At the DFT-r2SCAN level, an As substitutional on O in monoclinic zirconia (P2₁/c) (4e Wyckoff site with mixed coordination by zirconium (3) and oxygen (1), ⟨d⟩ = 2.21 Å over all neighbours) shows a d_NN(As–Zr) at q = -1 of 2.46 Å and a displacement of As from the lattice site in charge state -1 of 0.99 Å.